First-principles data

With DFT-r2SCAN, we obtain for monoclinic Sr2CmRuO6 (space group P2_1/c) a Cm 6d PDOS per atom integrated over occupied states of 1.3, a centre of the filled Cm 6d band with respect to the valence band maximum of -3.52 eV, a Cm 5f PDOS per atom integrated over occupied states of 7.1, a centre of the filled Cm 5f band with respect to the valence band maximum of -1.20 eV, a per-atom electron population of the occupied Ru(4d) states of 5.6 and a barycentre of the filled part of the Ru 4d band referenced to the valence band edge E_v of -4.29 eV.
Calculations on Mn3Pd4Al (space group I4/mmm) with DFT-r2SCAN yield a per-atom electron population of the occupied Mn(3d) states of 5.4, a manganese 3d band centre (filled states only, Fermi level at zero) of -3.46 eV, a per-atom electron population of the occupied Pd(4d) states of 9.4, a palladium 4d band centre (filled states only, Fermi level at zero) of -3.64 eV, a per-atom electron population of the occupied Al(3p) states of 2.4 and an aluminum 3p band centre (filled states only, Fermi level at zero) of -3.86 eV.
With DFT-r2SCAN, we obtain for La2SnSi2 (space group P4/mbm) a per-atom electron population of the occupied Sn(5p) states of 2.5, a tin 5p band centre (filled states only, Fermi level at zero) of -2.68 eV, a per-atom electron population of the occupied Si(3p) states of 2.8 and a silicon 3p band centre (filled states only, Fermi level at zero) of -2.61 eV.
Calculations on orthorhombic YbPdGe (space group Imm2) with DFT-r2SCAN yield a per-atom electron population of the occupied Yb(5d) states of 1.9, an ytterbium 5d band centre (filled states only, Fermi level at zero) of -3.44 eV, a per-atom electron population of the occupied Yb(4f) states of 13.6, an ytterbium 4f band centre (filled states only, Fermi level at zero) of -0.47 eV, a per-atom electron population of the occupied Pd(4d) states of 9.2 and a palladium 4d band centre (filled states only, Fermi level at zero) of -3.37 eV.
With r2SCAN+U, we obtain for monoclinic Tl2PbNp3O12 (space group C2/m) a per-atom electron population of the occupied Tl(6s) states of 1.8, a barycentre of the filled part of the Tl 6s band referenced to the valence band edge E_v of -2.80 eV, a per-atom electron population of the occupied Tl(6p) states of 0.5, a barycentre of the filled part of the Tl 6p band referenced to the valence band edge E_v of -2.87 eV, a per-atom electron population of the occupied Pb(6s) states of 1.9 and a barycentre of the filled part of the Pb 6s band referenced to the valence band edge E_v of -5.85 eV.
With DFT-r2SCAN, we obtain for cubic Rb2KScF6 a per-atom electron population of the occupied Rb(4p) states of 6.0, a barycentre of the filled part of the Rb 4p band referenced to the valence band edge E_v of -7.17 eV, a per-atom electron population of the occupied K(3p) states of 6.0, a barycentre of the filled part of the K 3p band referenced to the valence band edge E_v of -8.73 eV, a per-atom electron population of the occupied Sc(3d) states of 1.1 and a barycentre of the filled part of the Sc 3d band referenced to the valence band edge E_v of -1.45 eV.
With DFT-r2SCAN, we obtain for monoclinic Tl2BaCdF6 (space group P2_1/c) a per-atom electron population of the occupied Tl(6s) states of 1.9, a barycentre of the filled part of the Tl 6s band referenced to the valence band edge E_v of -2.10 eV, a per-atom electron population of the occupied Tl(6p) states of 0.5, a barycentre of the filled part of the Tl 6p band referenced to the valence band edge E_v of -2.36 eV, a per-atom electron population of the occupied Ba(5p) states of 5.9 and a barycentre of the filled part of the Ba 5p band referenced to the valence band edge E_v of -9.86 eV.
With r2SCAN+rVV10, we obtain for rhombohedral Ca7PoBr12 (space group R-3) a per-atom electron population of the occupied Po(6p) states of 5.4, a barycentre of the filled part of the Po 6p band referenced to the valence band edge E_v of -0.37 eV, a per-atom electron population of the occupied Br(4p) states of 5.7 and a barycentre of the filled part of the Br 4p band referenced to the valence band edge E_v of -2.04 eV.
With r2SCAN+U, we obtain for orthorhombic MnSc2NpO8 (space group Cmmm) a per-atom electron population of the occupied Mn(3d) states of 4.7, a barycentre of the filled part of the Mn 3d band referenced to the valence band edge E_v of -4.01 eV, a per-atom electron population of the occupied Sc(3d) states of 1.1, a barycentre of the filled part of the Sc 3d band referenced to the valence band edge E_v of -2.81 eV, a per-atom electron population of the occupied Np(6d) states of 1.6 and a barycentre of the filled part of the Np 6d band referenced to the valence band edge E_v of -4.00 eV.
With DFT-r2SCAN, we obtain for rhombohedral V2Mn3Ru3 (space group R3m) a per-atom electron population of the occupied V(3d) states of 3.8, a vanadium 3d band centre (filled states only, Fermi level at zero) of -2.50 eV, a per-atom electron population of the occupied Mn(3d) states of 5.6, a manganese 3d band centre (filled states only, Fermi level at zero) of -3.16 eV, a per-atom electron population of the occupied Ru(4d) states of 7.4 and a ruthenium 4d band centre (filled states only, Fermi level at zero) of -3.00 eV.
With DFT-r2SCAN, we obtain for orthorhombic W5Mo6Al (space group Immm) a per-atom electron population of the occupied W(5d) states of 4.8, a tungsten 5d band centre (filled states only, Fermi level at zero) of -2.91 eV, a per-atom electron population of the occupied Mo(4d) states of 5.3, a molybdenum 4d band centre (filled states only, Fermi level at zero) of -2.76 eV, a per-atom electron population of the occupied Al(3p) states of 2.3 and an aluminum 3p band centre (filled states only, Fermi level at zero) of -3.29 eV.
Calculations on hexagonal Sc3FeGa3Ge2 (space group P-62m) with DFT-r2SCAN yield a per-atom electron population of the occupied Ga(4p) states of 2.3, a gallium 4p band centre (filled states only, Fermi level at zero) of -3.74 eV, a per-atom electron population of the occupied Ge(4s) states of 1.3, a germanium 4s band centre (filled states only, Fermi level at zero) of -9.12 eV, a per-atom electron population of the occupied Ge(4p) states of 3.2 and a germanium 4p band centre (filled states only, Fermi level at zero) of -3.18 eV.